compound & system & method & remark & energy penalty for substitutional occupancy by B relative to its most stable state there [eV] & energy of interstitial B above the most favourable B configuration there [eV] \\
\hline
B transport along the Σ11 (113)/[1-10] symmetric tilt grain boundary in face-centred cubic Ir & - & DFT (r2SCAN) & this method missed its lab check & 0.80 & 0.00 \\
B diffusion along the Σ11 (113)[1-10] symmetric tilt grain boundary in bcc W & - & DFT (r2SCAN) & this method missed its lab check & 2.05 & 0.00 \\
B diffusion along the coincidence interface of Cu(111) with Ru(0001) & matched at 13:12 surface cells, rotated by 16.1°, Ru strained by -2.7% and -2.7% & DFT (r2SCAN) & this method missed its lab check; an idealized interface & 0.32 & 0.00 \\
B diffusion along the symmetric tilt grain boundary of hcp Ru with boundary plane (10-13) and tilt axis [1-210] & - & DFT (PBEsol) & the same calculation in r2SCAN missed its lab check & 2.08 & 0.00 \\